[DFT (r2SCAN)] fcc Cu(221) slab with a clean, flat surface, primitive 2D unit cell of the surface (remark: not checked against measurements): interband reflection probability of electrons = 0.00
[hybrid DFT (HSE06)] O vacancy with 2 added F atoms near the amorphous Al₂O₃/amorphous InGaZnO₄ interface, z = 5.1 Å into amorphous Al₂O₃, with z = 0 at interface 1 (remark: one site in one model): total spin magnetization in charge state 0 = 0.00 μ_B
[transition-state theory on r2SCAN+rVV10] amorphous Si3N4 with 4.3 NH2 and 4.3 NH per nm², reaction NH2* + OctPO3H2 → C8H18O3P* + NH3 (OctPO3H2 = octylphosphonic acid), 2.33 nm² cell, gas at 10 Pa (remark: this method missed its lab check on sticking probabilities; its edge-sharing tetrahedra may be unusually reactive; one patch of a glass that a learned potential made; other bonds change too; the slab has a lower form; with estimated vibrations): base-10 logarithm of the per-site net rate in s⁻¹ at 150 °C, assuming no competing reactions = 4.2, base-10 logarithm of the per-site net rate in s⁻¹ at 250 °C, assuming no competing reactions = 4.2, base-10 logarithm of the per-site net rate in s⁻¹ at 350 °C, assuming no competing reactions = 4.2, base-10 logarithm of the per-site net rate in s⁻¹ at 450 °C, assuming no competing reactions = 3.8
[r2SCAN+rVV10] a single Ir adatom on Si(111), with one F on each top Si atom (remark: this method missed its lab check on barriers; it lies within the top layers, so is no ordinary adatom; may depend on the cell and k-mesh; an idealized termination): ΔE_hop, easy direction = 2.038 eV
[r2SCAN-D4//ωB97X-D3(BJ)] the gas-phase ligand exchange SiH2Cl2 + Zn(C2H5)2 → SiH2ClCH2CH3 + Zn(C2H5)Cl (remark: not checked against measurements): enthalpy change of the reaction at 298 K = -82.0 kJ mol⁻¹
[r2SCAN+rVV10] hydroxylated α-cristobalite SiO₂(101) (single silanols, 4.9 OH/nm²), surface O atom (bonded to Si, and to Ta of the adsorbate; 0.1 Å above the adsorbate-free surface's top heavy atom) beside the adsorbed product of the step O-H* + Ta(NMe2)5 → O-Ta(NMe2)4* + HNMe2, adsorbate coverage of 0.61 per nm² (remark: the product may have lower forms): d(O–Si) = 1.59 Å, interatomic distance of the O-Ta bond (substrate to adsorbate) = 2.02 Å
[rev-vdW-DF2] θ-CuAl₂(001) slab with one N atom substituted at the Cu site 1.0 Å below its Al-terminated surface, N displaced from the lattice site after relaxation (remark: metastable, as a structure with a displaced host atom lies lower): N height above the topmost atoms of the clean surface = 0.33 Å, off-centre displacement of the nitrogen atom = 1.31 Å, N–Al nearest-neighbour distance = 1.97 Å, Bader charge of the nitrogen atom = -2.40 e, largest atomic displacement in the host lattice = 0.40 Å
[HSE06//r2SCAN+rVV10] 4H-SiC(0001), with one H on each top Si atom, after replacing 9.2 H per nm² by F, 0.98 nm² slab cell (remark: a rebuilt layer, which a real surface needn't reach; on the hexagonally stacked one of this polytype's two terraces; r2SCAN+rVV10 missed its lab check on level shifts): vacuum level shift relative to the unmodified surface, referenced to the electrostatic potential deep in the slab = 1.76 eV
[r2SCAN+rVV10] rock salt AlN with Sc on 25% of the cation sites, stress-free, one quasi-random Al36Sc12N48 cell: average effective coordination number of Al = 5.9, average bond distance of Al to its bonded neighbors = 2.055 Å, average effective coordination number of Sc = 5.9, average bond distance of Sc to its bonded neighbors = 2.152 Å, average effective coordination number of N = 5.8, average bond distance of N to its bonded neighbors = 2.075 Å
[LAK on r2SCAN geometries] amorphous mixed oxide of indium, gallium and zinc in the atomic proportions 1:1:2, Zn atom (bonded to 5 O; to 4 O without the defect; 4.00 Å from the defect) at an O vacancy holding one H (charge -1; as H on metal; the missing O was bonded to 1 In, 1 Ga and 2 Zn; nearest metals In at 1.7 Å, In at 2.1 Å, Zn at 2.2 Å, Ga at 2.7 Å and Zn at 3.2 Å) (remark: such values missed their lab check; a learned potential made the glass; metals trap two of the electrons, and in HSE06 such forms are almost never as stable as charge +1; includes a lasting rearrangement of the glass): C_Q(⁶⁷Zn) = 34.4 MHz
[LAK on r2SCAN geometries] a-In-Zn-O (cation ratio In:Zn = 1:1), O atom (bonded to 2 In and 1 Zn at 1.91 to 2.05 Å), defect-free quenched configuration #1 (remark: such values missed their lab check; a learned potential made the glass): ¹⁷O quadrupole coupling C_Q (eQV_zz/h) = 4.75 MHz
[r2SCAN+rVV10] rhombohedral germanium monotelluride, substitutional Si impurity at the Ge site (Si_Ge): silicon Bader net charge at a total defect charge of 0 = 0.42 e
[ωB97X-D3(BJ)] gaseous NbF3, name: niobium trifluoride (remark: a ground state's spin is unsure): zero-point energy = 0.143 eV
[hybrid DFT (HSE06)] C (Fd-3m), Al on C's site, charge +1, spin 1, about C3v symmetry (remark: such values missed their lab check; probably depends on the cell's size; not corrected for spin contamination): spin-spin contribution to the zero-field splitting D = 1227 MHz, magnitude of the zero-field splitting parameter E (spin-spin contribution only) = 0.00 MHz
[r2SCAN+rVV10] La/Nb-codoped ZrO₂ in the antipolar Pbca phase, 6.25 cation% La and 6.25 cation% Nb, fully relaxed Zr₂₈La₂Nb₂O₆₄ supercell, one special quasi-random structure: mean La charge state from Bader partitioning, positive for electron loss = 2.15 e, mean Zr charge state from Bader partitioning, positive for electron loss = 2.69 e, mean Nb charge state from Bader partitioning, positive for electron loss = 2.88 e, mean O charge state from Bader partitioning, positive for electron loss = -1.33 e
[HSE06 (relaxed in HSE06)] F on O's site in amorphous In-Ga-Zn oxide (In:Ga:Zn = 2:1:1), at an O site originally bonded to Zn at 1.97 Å, In at 2.16 Å, In at 2.18 Å, In at 2.26 Å (remark: a learned potential made the glass; not checked against measurements; one site in one model): ΔE for filling V_O with ½F₂ (q = 0 → +1, EF = E_CBM, negative if favorable) = -4.75 eV, ΔE for filling V_O with ½F₂ (q = +2 → +1, EF = E_CBM, negative if favorable) = -4.58 eV
[ωB97M-V/C-PCM//B3LYP-D4] aqueous SiF₃-OSi(OH)₃ + HF₂⁻ reaction (Si–O cleavage, SiO₂ cluster model), with 3 extra explicit water molecules and 1 M etchant, via an associative route (remark: this method missed its lab check): ΔGRC relative to isolated reactants (T = 25 °C) = 2.2 kJ mol⁻¹, activation free energy ΔG‡ from the isolated reactants to TS1 at 25 °C (H transfer with formation of the Si-F bond) = 6.5 kJ mol⁻¹, relative Gibbs energy of intermediate 1 (adduct, 25 °C, separated reactants = 0) = -31.6 kJ mol⁻¹, ΔG_TS2 (Si-F bond forming + H transfer, T = 25 °C, relative to the free reactants) = -7.6 kJ mol⁻¹, Gibbs free energy of the second intermediate (adduct) relative to the separated reactants at 25 °C = -21.1 kJ mol⁻¹, Gibbs energy of the third reaction intermediate (adduct) minus the summed Gibbs energies of the individual reactants at 25 °C = -43.5 kJ mol⁻¹
[PBE0-D3(BJ)] gaseous SiH2(SMe2): μ = 4.70 D, E(HOMO) = -5.59 eV, calculated H-L gap = 5.12 eV, vibrational zero-point energy = 242.6 kJ mol⁻¹, molar entropy under standard conditions of pressure, 298 K = 349 J/(mol K), harmonic wavenumber of the most intense infrared absorption = 1988 1/cm
[r2SCAN+rVV10] NH₂/H-terminated AlN(10-10) (one NH₂ per surface Al, one H per surface N), reaction N-AlEt2* + H → N-AlEt(CH2CH2)* + H2 (hydrogen abstraction by a radical; following N-H* + AlEt3 → N-AlEt2* + C2H6; the grafted Al is bonded to one N and one NH2 of the surface), A_cell = 0.93 nm²: ΔZPE (adsorbed reactants → transition state) = -0.08 eV, change in zero-point energy from the separated reactants to the transition state = -0.07 eV, zero-point vibrational energy (ZPVE) correction to the energy of reaction, from separated reactants to separated products = -0.11 eV
[rev-vdW-DF2] reaction RuCp2* + O* → Ru(cyclo[CCHCHCHCH])(Cp)* + OH* on Ru(10-11) (remark: this method missed its lab check): activation energy relative to the separately adsorbed reactants = 1.05 eV
[r2SCAN-D4//ωB97X-D3(BJ)] gas-phase dissociative electron attachment e⁻ + HfCpCl → HfCl + Cp⁻ (remark: not checked against measurements; a ground state's spin is unsure): thermochemical onset at 0 K = 3.03 eV
[r2SCAN+rVV10 on rescaled rev-vdW-DF2 geometries] Ta_Mo in Mo(110) (site depth 2.1 Å) (remark: the same calculation in rev-vdW-DF2 missed its lab check on pure metals): substitutional energy of Ta at the Mo site (μ_Ta and μ_Mo from the pure solids) = -0.55 eV, segregation energy E_seg with respect to the same type of site at a depth of 4.4 Å (negative if this site is favoured) = 0.03 eV
[optB88-vdW//rev-vdW-DF2] the reaction CH3CO* → CH2CO* + H* on Co(0001) (remark: the same calculation in rev-vdW-DF2 missed its lab check): forward barrier Ea,fwd, referenced to the adsorbed reactant = 0.77 eV
[PBEsol ΔSCF on r2SCAN+rVV10 geometries] surface-hydroxylated anatase TiO₂(001) (4.7 OH_t/nm²), C atom (bonded to 3 H and C; 2.1 Å above the adsorbate-free surface's top heavy atom) of intact adsorbed iPrOH, adsorbate coverage of 0.78 per nm² (remark: not checked against measurements; the real surface's full reconstruction is left out): core-level C 1s binding-energy shift (relative to C bonded to 3 H and C in gaseous iPrOH) = -0.14 eV
[ωB97M-V//ωB97X-D3(BJ)] gaseous Zr(OEt)2, name: diethoxozirconium (remark: not checked against measurements): VDE (anion) = 0.80 eV
[r2SCAN+rVV10] amorphous MgSiO3, reaction Mg-O + H2O → Mg-OH + H-O of one molecule with one Mg-O bond, at one 3.04 Å bond picked as typical, with the attacked Mg bonded to 5 O, and the leaving O to 2 Si at angles of 77° and 149° to the bond (remark: barely checked against measurements; a learned potential made the glass; other bonds change too; probably about 0.2 eV too low, to judge by coupled cluster on molecules; the search is unsure in glasses with a metal; the attacked bond doesn't fully break; counted from a lower form of the glass): ΔE‡ (relative to the separated gas molecule and glass) = 0.86 eV
[BEEF-vdW on rescaled rev-vdW-DF2 geometries] stepped Ir(211) with one Ir atom at a depth of 2.2 Å replaced by Co (remark: the same calculation in rev-vdW-DF2 missed its lab check on pure metals): substitutional formation energy referenced to ferromagnetic solid Co and to solid Ir = -0.13 eV, segregation energy E_seg with respect to the same type of site at a depth of 4.6 Å (negative if this site is favoured) = -0.29 eV
[B3LYP-D4/C-PCM] the fourth transition state in the aqueous cleavage of the Si-O bond of SiF3-OSi(OH)3 (a cluster model of SiO2) by HF with H3O⁺, 3 further explicit waters, etchant at 1 mol/L, its parts already together, associative path; at this point: Si-O breaks: length of the Si–O bond to the leaving group = 3.108 Å, magnitude of the unstable-mode frequency = 49 1/cm
[harmonic transition-state theory on RPBE//rev-vdW-DF2] CCHCH₂CH(O)CHC* → CCHCH(O)CH₂CC* + H* on W(110): log10 of the forward rate constant in s⁻¹ at 200 °C = 7.7, log10 of the forward rate constant in s⁻¹ at 300 °C = 8.7, log10 of the forward rate constant in s⁻¹ at 400 °C = 9.3, log10 of the reverse reaction rate per site in s⁻¹ at unit coverages and 300 °C = 0.5
[r2SCAN+rVV10] H-covered GaN(0001), with one Al atom in the nearest like top site that isn't bonded to the site, reaction H* + H* → H2(g) (recombinative desorption) at two neighbouring top atoms (Ga-H and Ga-H), 75% H coverage of the top-layer atoms, lateral cell area 1.05 nm²: ZPE contribution to the activation energy = -0.09 eV, ZPE contribution to the reaction energy, taken to the separated products = -0.14 eV
[ωB97M-V//ωB97X-D3(BJ)] gas-phase ion-pair formation e⁻ + Ni(CO)2(NCMe) → Ni(CO)2⁻ + MeCN⁺ + e⁻, NCMe: acetonitrile (remark: not checked against measurements; the double hybrid and the other functionals disagree): thermochemical onset at 0 K = 12.30 eV
[ωB97M-V//r2SCAN+rVV10] α-AlF3(01-12) at its fivefold site, ligand transfer F* + SiHCl(CH3)2 → Cl* + SiHF(CH3)2, which hands Cl to a top Al atom (originally bonded to 5 F), 1.92 nm² cell (remark: not checked against measurements; the ligand ends on another atom): E_rxn, isolated reactants to isolated products = -0.07 eV, desorption energy (E_des) of the gas-phase product = 0.91 eV